Calculated properties

Q: What does r²SCAN give for the (001) La₂IrGa₁₀ surface [I4/mmm] (top layer Ga, then 2 Ga and, on the other side, top layer La, then Ga)?
A: The mean surface energy γ is 1.02 J/m^2 and the mean tensile surface stress averaged over in-plane directions is 0.0 N/m.

Task: estimate the r²SCAN with HSE06 band edges result for a Se dopant on a P site (Se_P) in CaIr₂P₂ [P3₂21] (remark: further charges may be stable).
Answer: transition level (-/+) above Ev 0.56 eV and transition level (-/+) below Ec 0.16 eV